DFT results

ScYSi₂O₇ (C2, monoclinic) / DFT-LDA / average electron effective mass: 1.87 mₑ